Computed values

r2SCAN+U predicts that NiO5PbSr2 in Cmc21, orthorhombic has a number of 6s electrons per lead atom in filled states of 1.0, an occupied Pb 6s band center relative to the valence band maximum of -7.60 eV, a number of 6p electrons per lead atom in filled states of 0.9, an occupied Pb 6p band center relative to the valence band maximum of -3.94 eV, a number of 3d electrons per nickel atom in filled states of 8.2 and an occupied Ni 3d band center relative to the valence band maximum of -3.25 eV.
r²SCAN predicts that Au3Mn in P63/mmc, hexagonal has a partial DOS of Mn 3d states at E_F per eV and Mn atom of 0.29 and a partial DOS of Au 5d states at E_F per eV and Au atom of 0.086.